Calculated properties

compound, space group, system, method, vacuum work function [eV]
hexagonal nickel nitride, P6322, "(0001) facet, terminated by N over 3 Ni", r2SCAN, 5.57
orthorhombic Y3Cu4Sn4, Immm, "(001) facet, terminated by half a plane of Y over YSn2", r2SCAN, 2.70
SrMg4Ga2, Cmmm, "(131) surface, ending in Ga over 2 Mg", r2SCAN, 3.71
Mn3AuN, Pm-3m, "(100) surface, ending in Mn2N over MnAu", r2SCAN, 3.72
monoclinic TiTa3Nb, C2/m, "(100) facet, terminated by TaNb over TiTa", r2SCAN, 3.93
CoBi3, P21/c, "(011) surface, ending in Bi over Bi and Bi", r2SCAN+rVV10, 3.97
tetragonal Sr2CoO4, I4/mmm, "(101) facet, terminated by O over Sr", r2SCAN, 4.39
orthorhombic Y3Ru, Pnma, "(001) facet, terminated by Ru over Y", r2SCAN, 3.19
hexagonal La3PdAg2In3, P-62m, "(11-20) facet, terminated by half a plane of In over In", r2SCAN, 3.35
HfNi4P2, P42/mnm, "(110) surface, ending in half a plane of Ni over 2 Ni and P", r2SCAN, 4.61
tetragonal Tb2CoGa8, P4/mmm, "(100) facet, terminated by 5 Ga over Tb2CoGa3", r2SCAN, 4.56
hexagonal Mg2Ga, P-62c, "(0001) facet, terminated by Ga over 3 Mg", r2SCAN, 3.44
hexagonal Hf3Nb2Ga3, P63/mcm, "(10-11) facet, terminated by 2 Hf over Ga", r2SCAN, 3.44
orthorhombic HgIn4Te3, Pmn21, "(100) facet, terminated by half a plane of In over HgIn2Te", r2SCAN+rVV10, 4.24
trigonal Ti6O, P-31m, "(0001) facet, terminated by O over 3 Ti", r2SCAN, 4.00
tetragonal Co3Al2Si, P4/mmm, "(001) facet, terminated by Al over Co", r2SCAN, 3.56
tetragonal Pr2BiO2, I4/mmm, "(103) facet, terminated by O over Pr2Bi", r2SCAN, 3.55
cubic Nb3Bi, Pm-3n, "(100) facet, terminated by half a plane of Nb over Nb2Bi", r2SCAN, 3.76
cubic Mg3Ta2Al18, Fd-3m, "(100) facet, terminated by 2 Al over 4 Al", r2SCAN, 4.25
eta-carbide-type Zr4Pd2O, -, "(111) facet, terminated by 3 Pd over 3 Zr", r2SCAN, 3.96
orthorhombic Pt5Ga3, Cmmm, "(110) facet, terminated by half a plane of Ga over 2 Pt", r2SCAN, 4.62
hexagonal BaGe3, P63/mmc, "(10-10) facet, terminated by Ba over Ge", r2SCAN, 2.11
L12 ScRh3, -, "(100) facet, terminated by 2 Rh over ScRh", r2SCAN, 4.85
triclinic Sr3MnN4, P1, "(001) facet, terminated by half a plane of Sr over SrN", r2SCAN, 2.30